Simulation summary

With r2SCAN on r2SCAN+rVV10 geometries, we obtain for La in place of Hf paired with a vacancy of O at the 180° domain wall on (100) in polar orthorhombic (Pca21) Hf0.5Zr0.5O2 (with the tetragonal pattern kept and the polar layers in register, cations ordered in planes that alternate along c, charge +1, defect at (0, 0, 0) and (0.25, -0.25, -0.25) of the non-polar parent's cell, 3-fold O site, one defect per 51 Å² of wall, wall moving with oxygen staying in its cation tetrahedron) (remark: not checked against measurements; depends on the cell's width) a domain-wall propagation barrier in the absence of the defect, at equal wall area of 0.292 eV.
Calculations on C_N at the 180° (21-30) domain wall in wurtzite AlN (an IDB* with a kink every 2½ cells, whose step moves those kinks, at +4% biaxial strain across the polar axis, charge -1, one defect per 83 Å² of wall) with HSE06 on r2SCAN+rVV10 geometries (remark: not checked against measurements) yield a domain-wall propagation barrier in the absence of the defect, at equal wall area of 0.654 eV.
With HSE06 on r2SCAN+rVV10 geometries, we obtain for N in place of O at the 180° domain wall on (100) in polar orthorhombic (Pca21) HfO2 (with the tetragonal pattern kept and the polar layers in register, charge -1, defect at (0.25, 0.25, 0.25) of the non-polar parent's cell, 4-fold O site, one defect per 51 Å² of wall, wall moving with oxygen staying in its cation tetrahedron) (remark: not checked against measurements; depends on the cell's width) a domain-wall propagation barrier in the absence of the defect, at equal wall area of 0.337 eV.
With r2SCAN on r2SCAN+rVV10 geometries, we obtain for Al in place of Hf paired with a vacancy of O at the 180° domain wall on (010) in polar orthorhombic (Pca21) HfO2 (with the tetragonal pattern reversed and the polar layers in register, which is locally Pbca, charge +1, defect at (0, 0, 0) and (0.25, -0.25, 0.25) of the non-polar parent's cell, 3-fold O site, one defect per 53 Å² of wall, wall moving with oxygen staying in its cation tetrahedron) (remark: not checked against measurements) a domain-wall propagation barrier in the absence of the defect, at equal wall area of 2.063 eV.
Calculations on Sn_Nb at the 180° (11-20) DW in R3c-LiNbO3 (the Y wall, charge -1, defect at (0.5, 0.5, 0.5) of the non-polar parent's rhombohedral cell, one defect per 82 Å² of wall) with PBEsol on r2SCAN+rVV10 geometries (remark: not checked against measurements) yield a domain-wall propagation barrier in the absence of the defect, at equal wall area of 0.172 eV.
With LDA on r2SCAN+rVV10 geometries, we obtain for a vacancy of oxygen at the 180-degree domain wall on (010) in polar orthorhombic (Pca21) ZrO2 (with the tetragonal pattern reversed and the polar layers in register, which is locally Pbca, charge +2, defect at (0.25, 0.25, 0.25) of the non-polar parent's cell, 4-fold O site, one defect per 54 Å² of wall, wall moving with oxygen crossing the cation plane) (remark: not checked against measurements) a domain-wall propagation barrier in the absence of the defect, at equal wall area of 0.690 eV.
Calculations on substitutional Al_Zr defect at the (010) 180° domain wall of Pca2_1 ZrO2 (with the tetragonal pattern reversed and the polar layers in register, which is locally Pbca, charge -1, defect at (0, 0, 0) of the non-polar parent's cell, one defect per 54 Å² of wall, wall moving with oxygen crossing the cation plane) with LDA on r2SCAN+rVV10 geometries (remark: not checked against measurements) yield a domain-wall propagation barrier in the absence of the defect, at equal wall area of 0.690 eV.
Calculations on Sc substituting for Ga paired with an N vacancy at the 180° domain wall on (21-30) in wurtzite GaN (an IDB* with a kink every 2½ cells, whose step moves those kinks, charge +1, defect at (0.333, 0.667, 0) and (0.333, 0.667, -0.5) of the non-polar parent's cell, one defect per 87 Å² of wall) with PBEsol on r2SCAN+rVV10 geometries (remark: not checked against measurements) yield a domain-wall propagation barrier in the absence of the defect, at equal wall area of 1.095 eV.
Calculations on Er in place of Hf at the 180° domain wall on (010) in polar orthorhombic (Pca21) Hf0.5Zr0.5O2 (with the tetragonal pattern reversed and the polar layers in register, which is locally Pbca, cations ordered in planes that alternate along c, charge -1, defect at (0, 0, 0) of the non-polar parent's cell, one defect per 53 Å² of wall, wall moving with oxygen crossing the cation plane) with r2SCAN+rVV10 (remark: not checked against measurements) yield a domain-wall propagation barrier in the absence of the defect, at equal wall area of 0.743 eV.
Calculations on a vacancy of O at the 180° domain wall on (010) in polar orthorhombic (Pca21) HfO2 (with the tetragonal pattern kept and the polar layers in register, charge +1, defect at (0.25, 0.75, 0.25) of the non-polar parent's cell, 3-fold O site, one defect per 53 Å² of wall, wall moving with oxygen staying in its cation tetrahedron) with PBEsol on r2SCAN+rVV10 geometries (remark: not checked against measurements) yield a domain-wall propagation barrier in the absence of the defect, at equal wall area of 0.234 eV.
Calculations on La in place of Hf paired with a vacancy of O at the 180° domain wall on (010) in polar orthorhombic (Pca21) HfO2 (with the tetragonal pattern reversed and the polar layers in register, which is locally Pbca, charge +1, defect at (0, 0, 0) and (-0.25, -0.25, -0.25) of the non-polar parent's cell, 3-fold O site, one defect per 53 Å² of wall, wall moving with oxygen crossing the cation plane) with HSE06 on r2SCAN+rVV10 geometries (remark: not checked against measurements) yield a domain-wall propagation barrier in the absence of the defect, at equal wall area of 0.930 eV.
Calculations on Y in place of Hf paired with a vacancy of O at the 180° domain wall on (010) in polar orthorhombic (Pca21) Hf0.5Zr0.5O2 (with the tetragonal pattern kept and the polar layers in register, cations ordered in planes that alternate along c, charge +1, defect at (0, 0, 0) and (0.25, -0.25, 0.25) of the non-polar parent's cell, 3-fold O site, one defect per 53 Å² of wall, wall moving with oxygen staying in its cation tetrahedron) with PBEsol on r2SCAN+rVV10 geometries (remark: not checked against measurements) yield a domain-wall propagation barrier in the absence of the defect, at equal wall area of 0.127 eV.
Calculations on a vacancy of N at the 180° domain wall on (21-30) in wurtzite AlN (an IDB* with a kink every 2½ cells, whose step moves those kinks, at +2% biaxial strain across the polar axis, charge +1, one defect per 82 Å² of wall) with LDA on r2SCAN+rVV10 geometries (remark: not checked against measurements) yield a domain-wall propagation barrier in the absence of the defect, at equal wall area of 0.779 eV.
Calculations on (Gd_Hf, V_O) defect pair at the 180° domain wall parallel to (010) in the polar orthorhombic Pca2₁ phase of HfO2 (with the tetragonal pattern kept and the polar layers in register, charge +1, defect at (0, 0, 0) and (0.25, -0.25, 0.25) of the non-polar parent's cell, 3-fold O site, one defect per 53 Å² of wall, wall moving with oxygen staying in its cation tetrahedron) with r2SCAN on r2SCAN+rVV10 geometries (remark: not checked against measurements) yield a domain-wall propagation barrier in the absence of the defect, at equal wall area of 0.282 eV.
With r2SCAN+rVV10, we obtain for (Y_Zr, V_O) defect pair at the 180° domain wall parallel to (100) in the polar orthorhombic Pca2₁ phase of ZrO2 (with the tetragonal pattern reversed and the polar layers in register, charge +1, defect at (0, 0, 0) and (-0.25, -0.25, 0.25) of the non-polar parent's cell, 3-fold O site, one defect per 51 Å² of wall, wall moving with oxygen crossing the cation plane) (remark: not checked against measurements) a domain-wall propagation barrier in the absence of the defect, at equal wall area of 0.077 eV.
With r2SCAN on r2SCAN+rVV10 geometries, we obtain for (Y_Hf, V_O) defect pair at the 180° domain wall parallel to (010) in the polar orthorhombic Pca2₁ phase of HfO2 (with the tetragonal pattern kept and the polar layers in register, charge +1, defect at (0, 0, 0) and (0.25, -0.25, -0.25) of the non-polar parent's cell, 3-fold O site, one defect per 53 Å² of wall, wall moving with oxygen staying in its cation tetrahedron) (remark: not checked against measurements) a domain-wall propagation barrier in the absence of the defect, at equal wall area of 0.282 eV.